RPBE-D3//r²SCAN+rVV10 gives HNMe2 adsorbed on α-cristobalite SiO2(101) with 4.9 NH2 per nm² (associative (non-dissociative) adsorption at 0.61 nm⁻²) (remark: not checked against measurements; the surface is metastable, as it has a lower form) an adsorption energy (negative if bound) of -0.55 eV.
HSE06-D3//r²SCAN+rVV10 predicts that MeOH adsorbed on zinc-blende ZnS(110), with one H2S for each top Zn, a third of them split into SH and H (associative (non-dissociative) adsorption at 0.82 nm⁻²) (remark: not checked against measurements; the surface is metastable, as it has a lower form) has an adsorption energy (negative if bound) of -0.59 eV.
RPBE//rev-vdW-DF2 predicts that atomic Cl adsorbed on Rh(100) (remark: the same calculation in rev-vdW-DF2 missed its lab check) has an adsorption energy (negative if bound) of -3.16 eV and a formation energy (against HCl(g) and H2(g)) of -0.96 eV.
rev-vdW-DF2//r²SCAN+rVV10 predicts that SiMe3(NMe2) adsorbed on GaN(0001), with three Cl for every four top Ga atoms (associative (non-dissociative) adsorption at 0.95 nm⁻²) (remark: not checked against measurements; the gap nearly closes, so it's sensitive to the cell and method; the slab has an unscreened polarization field) has an adsorption energy (negative if bound) of -0.46 eV.
RPBE//rev-vdW-DF2 predicts that RuCl4 adsorbed on Ru(0001) precovered with 4.9 C2H5 per nm² (1.02 nm² cell) (remark: the same calculation in rev-vdW-DF2 missed its lab check on clean surfaces; the layer rearranges into a higher form than its reference, and a lower one may exist; the layer has a lower arrangement that the search missed; the search may have missed a lower arrangement of the layer) has an adsorption energy (negative if bound) of -1.24 eV.
rev-vdW-DF2 gives CH3CH(CH3)OH adsorbed on the Mo(110) surface precovered with 10.7 × 10^14 F atoms/cm² (A = 1.12 nm²) (remark: this method missed its lab check on clean surfaces; the layer has a lower arrangement that the search missed) an adsorption energy (negative if bound) of -1.48 eV and a change in adsorption energy from the clean surface (positive if weaker) of -0.46 eV.
RPBE//rev-vdW-DF2 predicts that BH3 adsorbed on Ir(211) precovered with 1.6 acac per nm² (1.82 nm² cell, acac: acetylacetonate) (remark: the same calculation in rev-vdW-DF2 missed its lab check on clean surfaces; a bond is so stretched that an adsorbate may be little more than its pieces; an adsorbed state may be short-lived; the layer has a lower arrangement that the search missed; the search may have missed a lower arrangement of the layer) has an adsorption energy (negative if bound) of -1.47 eV.
RPBE//rev-vdW-DF2 gives AlI3 adsorbed on an Al/Ni-terminated NiAl(110) slab already carrying 2.4 dmap per nm² (1.64 nm² cell, dmap: 1-dimethylamino-2-propoxide) (remark: the same calculation in rev-vdW-DF2 missed its lab check on clean surfaces; it may split as it lands; the layer has a lower arrangement that the search missed) an adsorption energy (negative if bound) of 0.16 eV.
optB88-vdW//rev-vdW-DF2 predicts that HCHO on η2-CuAl(001) with mixed Al/Cu termination (cell axes ordered b < c < a) (remark: the same calculation in rev-vdW-DF2 missed its lab check) has an adsorption energy (negative if bound) of -2.32 eV and a formation energy (against CH4(g), H2O(g) and H2(g)) of -0.05 eV.
RPA@PBEsol//r²SCAN+rVV10 gives MoF6 adsorbed on amorphous HfO2 with 6.7 F per nm² (coverage 0.84 per nm², intact) (remark: not checked against measurements; one small patch, and a learned potential made the glass; the surface is metastable, as it has a lower form; a bond of the surface opens) an adsorption energy (negative if bound) of -1.53 eV.
rev-vdW-DF2 predicts that MoF6/Mo3Si(110) (Si-terminated, Si precoverage 8.9 nm⁻²) (A = 1.35 nm²) (remark: this method missed its lab check on clean surfaces) has an adsorption energy (negative if bound) of -1.69 eV and a change in adsorption energy from the clean surface (positive if weaker) of 0.29 eV.
ωB97M-V//r²SCAN+rVV10 predicts that HBr adsorbed on bare InAs(110) (coverage 0.64 per nm², intact) (remark: the same calculation in r2SCAN+rVV10 missed its lab check; at best metastable, as a reacted form is lower in r2SCAN+rVV10) has an adsorption energy (negative if bound) of -0.41 eV.